First-principles data

crystal, symmetry, case, method, remark, result, measured
TaTi3C4, P-43m, -, LDA, -, volume per atom 12.8 Å^3/atom, -
Re3Mn3In2C2, P-4m2, -, SCAN, not the ground state, density of states N(E) averaged over approximately E_F ± 0.2 eV 0.697 states/eV per atom; DOS spin polarization near E_F -19.88 %; largest local magnetic moment (spin contribution) 3.269 μB, -
hexagonal YLaCl₆, P-6, (0001) in-plane biaxial strain of +2%, HSE03, -, theoretical direct band gap 5.158 eV, -
tetragonal Ag₂CoSn, P4/nmm, -, PET-OMat-S (machine-learned potential), -, heat of formation 0.09 eV atom⁻¹, -
cubic ScN, Fm-3m, same cell size and shape as InN, LDA, -, longitudinal sound velocity v_l (polycrystalline) 8.543 km/s; transverse elastic wave velocity in the polycrystal 5.484 km/s; θ_D from elastic constants 774.8 K, unstrained ScN (Fm-3m): Debye temperature 721 K
Cd2Hg2S2TeSe, Pm, +1.6% uniaxial strain along [001], Stillinger-Weber (force field), -, volume per atom 27.9 Å^3/atom, -
rhombohedral HgIn, R-3m, (0001) in-plane biaxial strain of +1.2%, LDA+SOC, -, theoretical band gap E_g 0.00 eV, "unstrained HgIn (R-3m): band gap 0 eV (a metal, no gap)"
rhombohedral In₂PI, R3m, -, PBE+D3(BJ), -, heat of formation -0.16 eV atom⁻¹, -
cubic Zr₄Co₄BiSb₃, P-43m, -, RPBE, -, heat of formation -0.57 eV atom⁻¹, -
orthorhombic CsPbSnI₅, Fmmm, -, PBE, -, heat of formation -0.95 eV atom⁻¹, -
Au3Cd, Pm-3m, at 12 GPa, AM05, doubtful, average band velocity magnitude at E_F 11.00 10⁵ m/s, -
trigonal Sn₃S₅Se, P3m1, -, PET-OMAD-S+D3(BJ) (machine-learned potential), -, volume per atom 21.4 Å^3/atom, -
W2Se3S, Cm, +1.6% biaxial strain in the (001) plane, rev-vdW-DF2, -, "strain energy E_s 6.801 meV/atom; average in-plane normal stress (+ tensile, − compressive) 3.550 GPa", -
H12CuSnN2O6, P-1, -, PBEsol+D3, -, net magnetization 0.05 μB/atom, -
trigonal HgMgS₂, P3m1, -, PBE+D3(BJ), -, θ_D from elastic constants 203.5 K, -
cubic Zn₃GaN, Pm-3m, -, PBEsol, -, heat of formation 0.35 eV atom⁻¹, -
cubic Ba₂SnPbO₆, Fm-3m, -, PBE0, -, theoretical direct band gap 1.452 eV, -
Co9Zn2In, I4mm, -, PBE, -, "theoretical band gap on the k-point mesh, which may exceed the true gap (0 if below 0.1 eV) 0.00 eV", -
monoclinic In₂PAs, Pm, -, RPBE+D3, -, theoretical direct band gap 0.244 eV, -
orthorhombic Fe₂NiCu₂, Immm, -, SevenNet-0 (machine-learned potential), -, lowest optical phonon frequency at Γ (imaginary shown as negative) 76.81 cm⁻¹, -
monoclinic KFeSe₂, C2/c, (001) in-plane biaxial strain of +0.75%, SevenNet-0 (machine-learned potential), -, "strain energy E_s 0.217 meV/atom; average in-plane normal stress (+ tensile, − compressive) 0.158 GPa", -
dhcp Al, -, -, MACE-MPA-0 (machine-learned potential), -, bulk modulus B_0 80 GPa, Al (Fm-3m): bulk modulus 70 GPa
beta-MnO2, P42/mnm, "-1.5% biaxial strain in the (001) plane, other dimensions held", PET-OMat-S (machine-learned potential), -, "strain energy E_s 5.905 meV/atom; average in-plane normal stress (+ tensile, − compressive) -6.760 GPa", -
monoclinic Ru₂GeSi, P2₁, -, PBE, -, ρ_calc 9.005 g/cm^3; average distance from each atom to its closest neighbor 2.427 angstrom; cell parameter a 4.807 angstrom; unit-cell parameter b 4.816 angstrom; unit cell dimension c 4.826 angstrom; cell angle beta (conventional cell) 91.05 °, -